Crystal & Space group & System & Theory & Remark & Result & experiment \\
\hline
LuScMn4C4 & F222 & - & r²SCAN+SOC & - & electronic DOS in a window of about ±0.2 eV centered on the Fermi energy 0.687 states/eV per atom & - \\
RbHgBr3 & Pm-3m & - & LDA (VWN) & - & electronic DOS in a window of about ±0.2 eV centered on the Fermi energy 0.188 states/eV per atom & - \\
Nb₃Mn₂Pd & P4/mmm & - & OFR2 & - & electronic DOS in a window of about ±0.2 eV centered on the Fermi energy 0.527 states/eV per atom & - \\
Ta₃Nb & Cmcm & +3.38% shear strain between [001] and [100] & r²SCAN+rVV10 & - & electronic DOS in a window of about ±0.2 eV centered on the Fermi energy 1.254 states/eV per atom & - \\
Nb₅Se₂ & I4/mmm & - & HSE06+D3(BJ) & - & electronic DOS in a window of about ±0.2 eV centered on the Fermi energy 0.436 states/eV per atom; elastic tensor component C11 293.5 GPa; elastic tensor component C12 175.2 GPa; elastic tensor component C13 62.36 GPa; elastic tensor component C33 146.3 GPa; elastic tensor component C44 -21.92 GPa & - \\
Sb₃InTe₆ & R3m & - & rev-vdW-DF2 & - & electronic DOS in a window of about ±0.2 eV centered on the Fermi energy 0.081 states/eV per atom & - \\
Cu₂Al & I4/mmm & - & HSE06 & - & electronic DOS in a window of about ±0.2 eV centered on the Fermi energy 0.177 states/eV per atom; avg. Fermi velocity vF 13.51 10⁵ m/s; shear modulus (VRH average) 44.26 GPa; E_VRH 118.9 GPa; elastic tensor component C11 143.0 GPa; elastic tensor component C12 134.5 GPa & - \\
Ag₂AuSb₄ & C2/m & - & HSE06 & - & electronic DOS in a window of about ±0.2 eV centered on the Fermi energy 0.394 states/eV per atom & - \\
FePd₇ & Fm3̄m & - & PBEsol & - & electronic DOS in a window of about ±0.2 eV centered on the Fermi energy 1.328 states/eV per atom; degree of spin polarisation around EF -32.41 %; shear modulus (VRH average) 69.70 GPa; E_VRH 187.5 GPa; elastic tensor component C11 256.4 GPa; elastic tensor component C12 174.4 GPa & - \\
MnAl & Pm3̄m & - & PBEsol & - & electronic DOS in a window of about ±0.2 eV centered on the Fermi energy 1.053 states/eV per atom; avg. Fermi velocity vF 2.647 10⁵ m/s; degree of spin polarisation around EF -83.28 %; maximum atom-resolved spin moment 1.849 Bohr magnetons & MnAl (τ, P4/mmm): ordered moment 1.94 μB (for Mn) \\
Ir₂Pt₃ & R3̄m & - & r2SCAN & - & electronic DOS in a window of about ±0.2 eV centered on the Fermi energy 1.234 states/eV per atom & - \\
Nb₂Mo₅ & C2/m & - & PBEsol & - & electronic DOS in a window of about ±0.2 eV centered on the Fermi energy 0.516 states/eV per atom & - \\
Ta₅NbC₃ & P31m & - & SCAN+rVV10 & - & electronic DOS in a window of about ±0.2 eV centered on the Fermi energy 0.238 states/eV per atom & - \\
Nb₅Ag₂ & I4/mmm & -1.2% biaxial strain in the (110) plane & r2SCAN & - & electronic DOS in a window of about ±0.2 eV centered on the Fermi energy 0.815 states/eV per atom; energy relative to the unstrained structure 4.055 meV per atom; direction-averaged in-plane stress σip (positive for tension) -2.940 GPa & - \\
B20 MnSi & P2₁3 & - & revTPSS & - & electronic DOS in a window of about ±0.2 eV centered on the Fermi energy 0.518 states/eV per atom; degree of spin polarisation around EF -64.16 %; maximum atom-resolved spin moment 1.055 Bohr magnetons & ordered moment 0.4 μB (B20, for Mn, approximate, helical ordered state) \\
Sn2GePb & I-42d & -0.75% uniaxial strain along [001] & r2SCAN & - & electronic DOS in a window of about ±0.2 eV centered on the Fermi energy 0.076 states/eV per atom; energy relative to the unstrained structure 0.282 meV per atom; axial stress under uniaxial loading (tensile positive) -0.317 GPa & - \\
SrScNi2Ga2 & P-3m1 & - & rev-vdW-DF2 & - & electronic DOS in a window of about ±0.2 eV centered on the Fermi energy 0.820 states/eV per atom & - \\
LaPdAuSn₂ & P4/nmm & -0.75% uniaxial strain along [110] & vdW-DF-C09 & - & electronic DOS in a window of about ±0.2 eV centered on the Fermi energy 0.406 states/eV per atom; energy relative to the unstrained structure 0.295 meV per atom; axial stress under uniaxial loading (tensile positive) -0.522 GPa & - \\
MnP-type IrSi & Pnma & +1.5% uniaxial strain along [010] & HSE06 & - & electronic DOS in a window of about ±0.2 eV centered on the Fermi energy 0.302 states/eV per atom & - \\
YSc2InC & P4/mmm & - & HSE06 & - & electronic DOS in a window of about ±0.2 eV centered on the Fermi energy 0.088 states/eV per atom; shear modulus (VRH average) 83.57 GPa; E_VRH 194.9 GPa; elastic tensor component C11 207.9 GPa; elastic tensor component C12 54.79 GPa; elastic tensor component C13 32.74 GPa & - \\
Ba₃LaAu₄ & P4/mmm & - & r2SCAN & - & electronic DOS in a window of about ±0.2 eV centered on the Fermi energy 0.827 states/eV per atom & - \\
Mn₂Fe₃Pt₂Ni₃ & P4/mmm & - & HSE06 & not the ground state & electronic DOS in a window of about ±0.2 eV centered on the Fermi energy 0.330 states/eV per atom; degree of spin polarisation around EF -29.45 %; maximum atom-resolved spin moment 4.050 Bohr magnetons & - \\
SrMgZn₂In₂ & P3̄m1 & - & MS1 & - & electronic DOS in a window of about ±0.2 eV centered on the Fermi energy 0.395 states/eV per atom & - \\
CuPb₅ & P4/mmm & - & r2SCAN & - & electronic DOS in a window of about ±0.2 eV centered on the Fermi energy 0.416 states/eV per atom & - \\